1. tetragonal In$_{2}$CuAgSe$_{4}$ (I-4, no. 82), under +4.5% shear between [001] and [100]: r²SCAN (remark: without LO-TO splitting) highest Γ-point phonon frequency 212 cm⁻¹
2. cubic AuSr$_{2}$P (Fm-3m, no. 225): GGA-PBEsol formation energy from the elements -0.9 eV per atom
3. Rb2SeBr4I2 (C2/m): GGA-PBEsol calculated direct band gap 1.413 eV
4. orthorhombic TaNa$_{3}$Se$_{2}$Po$_{2}$ (Fmm2, no. 42): PET-MAD-S 1.6 (machine-learned potential) cell volume per atom 30 Å³ per atom
5. In3GaPSb3 (Amm2): r²SCAN formation energy from the elements -0.2 eV per atom
6. SrN3Cl (P21/m): PBEsol+D3(BJ) calculated direct band gap 4.442 eV
7. In3GaN4 (P3m1): DFT-LDA cell volume per atom 14 Å³ per atom
8. tetragonal CuNiCo (I4mm, no. 107): HSE cell volume per atom 12 Å³ per atom